DFT results

GaNb2N (P63/mmc), (11-20) surface, thickness t = 7.8 Å by GGA-PBEsol -> γ_surf 2.14 J m⁻²
In3P2As (Cc), (0 1 0) surface, thickness t = 18.9 Å by LAK (remark: doubtful: it includes the strain energy of another functional's geometry) -> γ_surf 0.66 J m⁻²
Zn2AgLa (Pnma), (0 0 1) surface, thickness t = 10.2 Å by PET-OMAD-S (machine-learned potential) -> γ_surf 0.84 J m⁻²
RbZnP (P-6m2), (11-20) surface, 12.2 Å film by r²SCAN+D3(BJ) -> γ_surf 0.61 J m⁻²
RuPrGe (P4/nmm), (1 0 0) surface, thickness t = 4.2 Å by BEEF-vdW (remark: doubtful: it includes the strain energy of another functional's geometry) -> γ_surf 1.21 J m⁻²
Ag5Pt2 (C2/m), (1 0 0) surface, thickness t = 8.9 Å by MACE-MPA-0 (machine-learned potential) -> γ_surf 1.38 J m⁻²
YSeO3F (P21/c), (0 0 1) surface, thickness t = 3.5 Å by HSE -> γ_surf 0.31 J m⁻²
Al3Fe3Mn2 (Immm), (0 1 0) surface, thickness t = 5.9 Å by GGA-PBEsol (remark: doubtful) -> γ_surf 2.65 J m⁻²
TiTaWAl (F-43m), (110) surface, 6.7 Å film by HSE (remark: doubtful: it includes the strain energy of another functional's geometry) -> γ_surf 2.53 J m⁻²
CoIr4 (R-3m), (0001) surface, thickness t = 10.8 Å by GGA-PBEsol -> γ_surf 2.73 J m⁻²
AgCaSr (I4mm), (1 0 0) surface, thickness t = 3.8 Å by DFT-LDA -> γ_surf 0.92 J m⁻²
NbHf3CN2 (I4mm), (1 0 0) surface, thickness t = 4.5 Å by r²SCAN -> γ_surf 1.70 J m⁻²
PdRuLa2 (Fm-3m), (1 1 0) surface, thickness t = 12.6 Å by optB88-vdW (remark: doubtful: it includes the strain energy of another functional's geometry) -> γ_surf 1.16 J m⁻²
NbFeGe (Pnma), (100) surface, 12.5 Å film by HSE03 (remark: doubtful: it includes the strain energy of another functional's geometry) -> γ_surf 2.73 J m⁻²
MoZrGe (Pnma), (1 0 0) surface, thickness t = 3.5 Å by r²SCAN -> γ_surf 2.50 J m⁻²
CuNbTe2 (P21/m), (0 0 1) surface, thickness t = 20.6 Å by MS-B86bl (remark: doubtful: it includes the strain energy of another functional's geometry) -> γ_surf 0.44 J m⁻²
TlRuF6 (R-3m), (11-20) surface, thickness t = 3.9 Å by r²SCAN -> γ_surf 0.12 J m⁻²
PdV2 (P4/nmm), (1 0 0) surface, thickness t = 5.9 Å by GGA-PBEsol -> γ_surf 2.67 J m⁻²
Ga4InNAs4 (Cm), (0 1 0) surface, thickness t = 5.9 Å by GGA-PBEsol -> γ_surf 0.61 J m⁻²
ZnAu3 (P-6m2), (11-20) surface, thickness t = 5.8 Å by HSE (remark: doubtful: it includes the strain energy of another functional's geometry) -> γ_surf 0.93 J m⁻²
Sn6Ru4Ca (I-42m), (0 0 1) surface, thickness t = 4.9 Å by GGA-PBEsol -> γ_surf 1.51 J m⁻²
Fe4GaAl5 (P4/mmm), (110) surface, 6.2 Å film by r²SCAN (remark: doubtful: it includes the strain energy of another functional's geometry) -> γ_surf 1.42 J m⁻²
IrMn2Hf3 (P4/mmm), (1 0 1) surface, thickness t = 12.0 Å by GAM (remark: doubtful: it includes the strain energy of another functional's geometry) -> γ_surf 2.05 J m⁻²
Na2FrAsS4 (I-42m), (1 0 0) surface, thickness t = 7.2 Å by GGA-PBEsol -> γ_surf 0.24 J m⁻²
Mo4AlS8 (I-4m2), (001) surface, 14.5 Å film by r²SCAN -> γ_surf 0.45 J m⁻²
CdNa2STe (P3m1), (11-20) surface, thickness t = 4.6 Å by HSE -> γ_surf 0.26 J m⁻²
TiS (I41md), (100) surface, 11.2 Å film by r²SCAN -> γ_surf 1.95 J m⁻²
Li2O (P42/mnm), (001) surface, 18.4 Å film by DFT-LDA (remark: doubtful: it includes the strain energy of another functional's geometry) -> γ_surf 1.34 J m⁻²
hexagonal close-packed ruthenium, (10-11) surface, thickness t = 10.2 Å by DFT-LDA (remark: doubtful: it includes the strain energy of another functional's geometry) -> γ_surf 3.52 J m⁻²
Ni3PtSi4 (P21/m), (0 1 0) surface, thickness t = 5.1 Å by PET-OMat-S (machine-learned potential) -> γ_surf 1.57 J m⁻²
CuPdZrMg (F-43m), (1 1 0) surface, thickness t = 11.3 Å by mBEEF (remark: doubtful: it includes the strain energy of another functional's geometry) -> γ_surf 1.40 J m⁻²
WC-type hafnium monosulfide, (11-20) surface, thickness t = 11.7 Å by r²SCAN+SOC (remark: doubtful: it includes the strain energy of another functional's geometry) -> γ_surf 2.02 J m⁻²